DFT results

An Au_Zn center in ScZr₂Rh₄Zn [R-3m] (1-in-4 replacement) was studied in r2SCAN, where its density of states within about 0.4 eV of the Fermi level equals 0.509 states/eV per atom. Within HSE06, Mg₄Pt₂AgPd₅ [C2/m] is found to have a density of states within about 0.4 eV of the Fermi level of 0.276 states/eV per atom.